CaAgTaS₄ (Cmcm, orthorhombic), substitutional Sb on the Ca site, 1 in 4 | DFT (r2SCAN) | total spin moment per cell 0.999 μB | maximum site-projected spin moment 0.249 μB
Pd₂Ge (I4/mmm, tetragonal) | r²SCAN+rVV10 | atomic volume 16.2 Å^3/atom